Within PBEsol, a (11-20)-oriented rhombohedral RuCo surface [R-3m, #166] (6.4 Å film) is found to have a surface energy of 2.98 J m⁻².